At the TASK on r2SCAN geometries level, AlSb (F-43m) with Ge on 1.56% of the Sb sites (2.7×10²⁰ cm⁻³) (periodic array of neutral dopants, at the undoped r2SCAN+rVV10 lattice, no spin-orbit coupling) (remark: the same calculation in HSE06 missed its lab check) shows an optical effective mass of the holes of 0.402 m_e and a unscreened plasma energy of 0.958 eV.

According to HSE06 on r2SCAN geometries, Be-doped Si3Ge (P-4m2, 6.25% of Ge sites substituted, 7.5×10²⁰ cm⁻³) (ordered alloy, periodically repeated neutral dopants, lattice constants fixed at the undoped r2SCAN values, no SOC) (remark: this method missed its lab check) has an optical effective mass of the holes of 0.374 m_e and a unscreened plasma energy of 2.36 eV.